DFT results

Crystal & Symmetry & Case & Method & Remark & Result \\
\hline
InAl4P2As3 & I-4m2 & Zn substituting for In, 1 in 5 & r²SCAN & doubtful: the moment doesn't fit the electron count, so bands are partly filled on this k-mesh & total spin moment m$_s$ of the cell 0.628 μ_B; maximum spin magnetic moment on a single atom 0.042 μ_B \\
cubic rubidium lithium vanadium fluoride Rb$_2$LiVF$_6$ & Fm$\bar{3}$m, No. 225 & vanadium-site Ni, substituted fraction x = 1/4 & PBEsol & doubtful: two programs disagree under PBEsol & total spin moment m$_s$ of the cell 3 μ_B; maximum spin magnetic moment on a single atom 1.655 μ_B \\
monoclinic osmium ruthenium phosphide OsRuP$_4$ & P2/m, No. 10 & Ru-site Mn, substituted fraction x = 1/8 & r²SCAN & - & total spin moment m$_s$ of the cell 1 μ_B; maximum spin magnetic moment on a single atom 1.292 μ_B \\
In3AlAs2Sb2 & P1 & neutral Sb vacancy (next to 1 Al and 3 In), 32-atom cell & r2SCAN0 & - & total spin moment m$_s$ of the cell 1 μ_B; maximum spin magnetic moment on a single atom 0.172 μ_B \\
Al5As2Sb3 & R3m & neutral Al vacancy (site 1 of 5), 40-atom cell & PBEsol & doubtful & total spin moment m$_s$ of the cell 0.482 μ_B; maximum spin magnetic moment on a single atom 0.058 μ_B \\
hexagonal GaInSTe & P$\bar{6}$m2, No. 187 & Te-site Sb, substituted fraction x = 1/8 & r2SCAN+D3(BJ) & doubtful: the moment doesn't fit the electron count, so bands are partly filled on this k-mesh & total spin moment m$_s$ of the cell 0.667 μ_B; maximum spin magnetic moment on a single atom 0.212 μ_B \\
tetragonal cadmium tin selenide Cd$_2$SnSe$_4$ & I$\bar{4}$2m, No. 121 & Se-site Br, substituted fraction x = 1/20 & PBEsol & - & total spin moment m$_s$ of the cell 0.926 μ_B; maximum spin magnetic moment on a single atom 0.166 μ_B \\
Sr2SnO4 & Pbam & neutral Sn vacancy, 28-atom cell & r2SCAN+rVV10 & - & total spin moment m$_s$ of the cell 0.000 μ_B; maximum spin magnetic moment on a single atom 0.847 μ_B \\
chalcopyrite MgSiAs$_2$ & - & As-site Sn, 12.5% Sn-doped & WC & doubtful: the moment doesn't fit the electron count, so bands are partly filled on this k-mesh & total spin moment m$_s$ of the cell 0.883 μ_B; maximum spin magnetic moment on a single atom 0.381 μ_B \\
trigonal Sn$_2$S$_3$Se & P3m1, No. 156 & Se-site Bi (site 2 of 2), 25% Bi-doped & r2SCAN+rVV10 & doubtful & total spin moment m$_s$ of the cell 0.261 μ_B; maximum spin magnetic moment on a single atom 0.079 μ_B \\
RuFeIr4 & Pmmm & neutral Ir vacancy (next to 1 Fe, 7 Ir and 4 Ru), 36-atom cell & HSE06 & doubtful & total spin moment m$_s$ of the cell 19.83 μ_B \\
rhombohedral Mg$_6$PSe$_5$ & R3m, No. 160 & far configuration & r²SCAN & - & total spin moment m$_s$ of the cell 2 μ_B; maximum spin magnetic moment on a single atom 0.464 μ_B; energy change ΔE on forming the pair from isolated defects -0.046 eV \\
monoclinic Al$_4$GaPSb$_4$ & Cm, No. 8 & neutral Al antisite on the Sb site (next to 3 Al and 1 Ga), calculated in a cell of 30 atoms & PBEsol & doubtful & total spin moment m$_s$ of the cell 0.337 μ_B; maximum spin magnetic moment on a single atom 0.049 μ_B \\
tetragonal Rb₃MnH₅ & I4/mcm, No. 140 & V_Mn⁰ defect, 36-atom cell & HLE17 & not the ground state; doubtful: the run may have ended in a false, metastable or unconverged electronic or spin state & total spin moment m$_s$ of the cell 3 μ_B; maximum spin magnetic moment on a single atom 4.443 μ_B \\
HfSn4SSe9 & - & P substituting for Se (site 2 of 9) in a sheet, 1 in 18 & AM05 & doubtful & total spin moment m$_s$ of the cell 0.333 μ_B; maximum spin magnetic moment on a single atom 0.158 μ_B \\
tetragonal lithium magnesium titanium oxide Li$_2$MgTiO$_4$ & I$\bar{4}$m2, No. 119 & neutral native Li interstitial, calculated in a cell of 40 atoms & r²SCAN & doubtful & total spin moment m$_s$ of the cell 0.111 μ_B; maximum spin magnetic moment on a single atom 0.023 μ_B \\
tetragonal silver mercury oxide Ag$_2$HgO$_4$ & I4$_1$/a, No. 88 & neutral Ag-site vacancy, calculated in a cell of 28 atoms & PBEsol & - & total spin moment m$_s$ of the cell 3 μ_B; maximum spin magnetic moment on a single atom 0.432 μ_B \\
WMo3Se6Te2 & Cm & Bi substituting for Se (site 1 of 3), 1 in 12 & r2SCAN+rVV10 & doubtful: the moment doesn't fit the electron count, so bands are partly filled on this k-mesh & total spin moment m$_s$ of the cell 0.833 μ_B; maximum spin magnetic moment on a single atom 0.157 μ_B \\
Ta4Co5Sb5 & I-4 & neutral Ta vacancy, 28-atom cell & r²SCAN & doubtful: the moment doesn't fit the electron count, so bands are partly filled on this k-mesh & total spin moment m$_s$ of the cell 1.191 μ_B; maximum spin magnetic moment on a single atom 0.997 μ_B \\
tetragonal intermetallic MnIr$_2$Co & P4/mmm, No. 123 & neutral N interstitial defect, calculated in a cell of 32 atoms & HSE06 & - & total spin moment m$_s$ of the cell 43.64 μ_B; maximum spin magnetic moment on a single atom 3.840 μ_B \\
rutile VO2 & P42/mnm & Si substituting for O, 25% Si & HSE06 & - & total spin moment m$_s$ of the cell 2 μ_B; maximum spin magnetic moment on a single atom 1.460 μ_B \\
triclinic ZnAs$_2$F$_{12}$ & P$\bar{1}$, No. 2 & F-site O (site 6 of 6), substituted fraction x = 1/36 & PBEsol+D3 & - & total spin moment m$_s$ of the cell 1 μ_B; maximum spin magnetic moment on a single atom 0.936 μ_B \\
cubic magnesium zinc selenide MgZn$_3$Se$_4$ & P$\bar{4}$3m, No. 215 & neutral Mg-site vacancy, calculated in a cell of 32 atoms & PBEsol & doubtful: the moment doesn't fit the electron count, so bands are partly filled on this k-mesh & total spin moment m$_s$ of the cell 0.592 μ_B; maximum spin magnetic moment on a single atom 0.063 μ_B \\
trigonal sodium silver manganese telluride NaAgMnTe$_2$ & P3m1, No. 156 & Te-site S (next to 1 Ag and 3 Mn), substituted fraction x = 1/12 & r²SCAN & not the ground state & total spin moment m$_s$ of the cell 30 μ_B; maximum spin magnetic moment on a single atom 4.535 μ_B \\